Calculations on Hg3As2I2 (C2/m, #12) (at 1 GPa) with r²SCAN+D3(BJ) yield a lattice constant a of 12.59 Å, a lattice constant b of 3.955 Å, a lattice constant c of 8.589 Å, a density of 7.939 g/cm³, a mean distance to the nearest neighbour of 2.656 Å and a shortest distance from Hg to its first shell of neighbours of 2.515 Å.

With DFT (r2SCAN), we obtain for LaYRu2Ge2Si4 (Amm2, #38) a lattice constant a of 6.000 Å, a lattice constant b of 5.984 Å, a lattice constant c of 10.11 Å, a density of 6.292 g/cm³ and a mean distance to the nearest neighbour of 2.503 Å.